Compound & Space group & Theory & r2SCAN electron mean free path at 300 K [nm] \\
\hline
Sc$_{6}$TeSe$_{2}$ & #14 & phonons alone in r²SCAN, at 300 K & 2.0 \\
ScPtIn & P-62m & phonons alone in r²SCAN, at 300 K & 3.9 \\
tetragonal tantalum & #136 & phonons alone in r²SCAN, at 300 K & 1.9 \\
Ti$_{6}$ON$_{5}$ & #12 & phonons alone in r²SCAN, at 300 K & 2.7 \\
Ti$_{4}$AlBN$_{2}$ & #194 & phonons alone in r²SCAN, at 300 K & 6.4 \\
TlNb$_{6}$Se$_{8}$ & #147 & phonons alone in r²SCAN, at 300 K & 1.8 \\
TiZnAl$_{2}$ & #123 & phonons alone in r²SCAN, at 300 K & 22.0 \\
BaAu4Ga4 & I4/m & phonons alone in r²SCAN, at 300 K & 9.9 \\